With PBEsol ΔSCF on r2SCAN+rVV10 geometries, we obtain for a C atom (in a molecule with no bond to the surface; bonded to O and 3 C; C-O 1.43 Å, C-C 1.52 to 1.53 Å; one of 3 alike) of intact adsorbed Hf(OtBu)4 on β-Si3N4(0001) with 6.0 NH2 and 6.0 NH per nm² (coverage 0.67 per nm²) (remark: not checked against measurements) a core-level C 1s binding-energy shift (relative to C bonded to O and 3 C in gaseous Hf(OtBu)4) of -0.72 eV.
With r2SCAN, we obtain for In on N's site in Ti2CN (space group I41/amd) (an ordered alloy) a Bader charge of In of -0.30 e, a magnetic moment of In of 0 μB, a relaxation volume of 19.3 Å³, a shortest In-Ti distance of 2.43 Å, a shortest In-C distance of 3.03 Å and a shortest In-N distance of 3.06 Å.